crystal  system  method  remark  result
O-covered RuAl(110) at a coverage of 8.0 O atoms/nm², starting from the clean surface  1.00 nm² supercell  r2SCAN+rVV10  a rebuilt layer, which a real surface needn't reach; from a provisional projection; r2SCAN+rVV10's magnetism here may be an artefact  mean ICOHP of the intact back bonds to Ru before the modification (lifted surface Al bonded to 3 O of the added atoms) -2.08 eV; mean ICOHP of the intact back bonds to Ru after the modification (lifted surface Al bonded to 3 O of the added atoms) -1.43 eV
Ru(0001) slab, initially bare, with S surface coverage of 7.9 atoms per square nanometre  0.76 nm² supercell  r2SCAN+rVV10  from a provisional projection  mean ICOHP of the intact back bonds to Ru before the modification (surface Ru bonded to 1 S of the added atoms) -1.57 eV; mean ICOHP of the intact back bonds to Ru after the modification (surface Ru bonded to 1 S of the added atoms) -1.48 eV